- Zr4Pd2N [Fd-3m]: r2SCAN shear modulus 62 GPa, Young's modulus 165 GPa